Calculated properties

Calculations on gaseous Ga(SiMe3)Cl2 (name: dichloro(trimethylsilyl)gallium) with G0W0@ωB97X-D3(BJ)//ωB97X-D3(BJ) (remark: not checked against measurements) yield a binding energy of occupied level 14 (counted from the highest, with levels of like energy grouped) of 23.5 eV, a binding energy of occupied level 15 (counted from the highest, with levels of like energy grouped) of 24.0 eV, a binding energy of occupied level 16 (counted from the highest, with levels of like energy grouped) of 24.6 eV, a binding energy of occupied level 17 (counted from the highest, with levels of like energy grouped) of 26.9 eV and a binding energy of occupied level 18 (counted from the highest, with levels of like energy grouped) of 26.9 eV.
With G0W0@ωB97X-D3(BJ)//ωB97X-D3(BJ), we obtain for gaseous ZnMe2(thf) (name: dimethyl(tetrahydrofuran)zinc) (remark: not checked against measurements) a binding energy of occupied level 14 (counted from the highest, with levels of like energy grouped) of 15.7 eV, a binding energy of occupied level 15 (counted from the highest, with levels of like energy grouped) of 15.8 eV, a binding energy of occupied level 16 (counted from the highest, with levels of like energy grouped) of 16.1 eV, a binding energy of occupied level 17 (counted from the highest, with levels of like energy grouped) of 17.1 eV, a binding energy of occupied level 18 (counted from the highest, with levels of like energy grouped) of 17.6 eV and a binding energy of occupied level 19 (counted from the highest, with levels of like energy grouped) of 20.0 eV.
Calculations on gaseous SnCl3(NEtMe) (name: trichloro(ethylmethylamido)tin) with G0W0@ωB97X-D3(BJ)//ωB97X-D3(BJ) (remark: not checked against measurements) yield a binding energy of occupied level 14 (counted from the highest, with levels of like energy grouped) of 20.3 eV, a binding energy of occupied level 15 (counted from the highest, with levels of like energy grouped) of 22.0 eV, a binding energy of occupied level 16 (counted from the highest, with levels of like energy grouped) of 24.6 eV, a binding energy of occupied level 17 (counted from the highest, with levels of like energy grouped) of 24.9 eV, a binding energy of occupied level 18 (counted from the highest, with levels of like energy grouped) of 25.6 eV and a binding energy of occupied level 19 (counted from the highest, with levels of like energy grouped) of 28.1 eV.